Simulation summary

With r²SCAN + SOC, we obtain for hole carriers in tetragonal HfLa₂N₂Se₂ (I4/mmm, no. 139) (remark: The undoped crystal's own electrons and holes change the coefficient by 10 μV/K or more up to 10¹⁸ per cm³ at 900 K, and the second set's often at heavier doping and lower temperature too. Those values hang on the gap, and on giving electrons and holes the same relaxation time. r2SCAN usually makes a gap too narrow. HSE06 gives these bands a gap of 1.59 eV) a Seebeck coefficient at 600 K (doping 1e+18 per cm³) of 504 μV/K, a Seebeck coefficient at 600 K (doping 1e+19 per cm³) of 311 μV/K, a Seebeck coefficient at 600 K (doping 1e+20 per cm³) of 146 μV/K and a Seebeck coefficient at 600 K (doping 1e+21 per cm³) of 53 μV/K.
Calculations on hole carriers in cubic ytterbium hexaboride (Pm3̄m, no. 221) with r²SCAN + SOC (remark: The undoped crystal's own electrons and holes change the coefficient by 10 μV/K or more up to 10²¹ per cm³ at 300 K, up to 10²¹ at 600 K and up to 10²¹ at 900 K, and the second set's often at heavier doping and lower temperature too. Those values, of which some even have their sign reversed, hang on the gap, and on giving electrons and holes the same relaxation time. r2SCAN usually makes a gap too narrow; The holes are so heavy that they may hop rather than move in bands, which the calculation assumes) yield a Seebeck coefficient at 600 K (doping 1e+18 per cm³) of -101 μV/K, a Seebeck coefficient at 600 K (doping 1e+19 per cm³) of -101 μV/K, a Seebeck coefficient at 600 K (doping 1e+20 per cm³) of -102 μV/K and a Seebeck coefficient at 600 K (doping 1e+21 per cm³) of -111 μV/K.
With HSE06 + SOC, we obtain for electrons in Zn3P2S8 (P-4n2) a Seebeck coefficient at 600 K (doping 1e+18 per cm³) of -614 μV/K, a Seebeck coefficient at 600 K (doping 1e+19 per cm³) of -416 μV/K, a Seebeck coefficient at 600 K (doping 1e+20 per cm³) of -223 μV/K and a Seebeck coefficient at 600 K (doping 1e+21 per cm³) of -68 μV/K.
With r²SCAN + SOC, we obtain for hole carriers in rhombohedral Ga₂CaAs₂ (R3̄m, no. 166) (remark: The undoped crystal's own electrons and holes change the coefficient by 10 μV/K or more up to 10¹⁹ per cm³ at 600 K and up to 10¹⁹ at 900 K, and the second set's often at heavier doping and lower temperature too. Those values hang on the gap, and on giving electrons and holes the same relaxation time. r2SCAN usually makes a gap too narrow. HSE06 gives these bands a gap of 0.38 eV) a Seebeck coefficient at 600 K (doping 1e+18 per cm³) of 75 μV/K, a Seebeck coefficient at 600 K (doping 1e+19 per cm³) of 158 μV/K and a Seebeck coefficient at 600 K (doping 1e+20 per cm³) of 65 μV/K.
Calculations on hole carriers in orthorhombic dicopper tin trisulfide (Cmc2₁, no. 36) with r²SCAN + SOC (remark: The undoped crystal's own electrons and holes change the coefficient by 10 μV/K or more up to 10¹⁹ per cm³ at 300 K, up to 10²⁰ at 600 K and up to 10²⁰ at 900 K, and the second set's often at heavier doping and lower temperature too. Those values, of which some even have their sign reversed, hang on the gap, and on giving electrons and holes the same relaxation time. r2SCAN usually makes a gap too narrow. HSE06 gives these bands a gap of 0.70 eV) yield a Seebeck coefficient at 600 K (doping 1e+18 per cm³) of -65 μV/K, a Seebeck coefficient at 600 K (doping 1e+19 per cm³) of -21 μV/K, a Seebeck coefficient at 600 K (doping 1e+20 per cm³) of 226 μV/K and a Seebeck coefficient at 600 K (doping 1e+21 per cm³) of 140 μV/K.
With HSE06 + SOC, we obtain for conduction-band electrons in trigonal GST124 a Seebeck coefficient at 600 K (doping 1e+18 per cm³) of -98 μV/K, a Seebeck coefficient at 600 K (doping 1e+19 per cm³) of -254 μV/K, a Seebeck coefficient at 600 K (doping 1e+20 per cm³) of -132 μV/K and a Seebeck coefficient at 600 K (doping 1e+21 per cm³) of -107 μV/K.
With HSE06 + SOC, we obtain for hole carriers in ullmannite-type IrBiSe a Seebeck coefficient at 600 K (doping 1e+18 per cm³) of 608 μV/K, a Seebeck coefficient at 600 K (doping 1e+19 per cm³) of 411 μV/K, a Seebeck coefficient at 600 K (doping 1e+20 per cm³) of 221 μV/K and a Seebeck coefficient at 600 K (doping 1e+21 per cm³) of 73 μV/K.
With HSE06 + SOC, we obtain for conduction-band electrons in orthorhombic lithium peroxide (Immm, no. 71) a Seebeck coefficient at 600 K (doping 1e+18 per cm³) of -685 μV/K, a Seebeck coefficient at 600 K (doping 1e+19 per cm³) of -487 μV/K, a Seebeck coefficient at 600 K (doping 1e+20 per cm³) of -293 μV/K and a Seebeck coefficient at 600 K (doping 1e+21 per cm³) of -123 μV/K.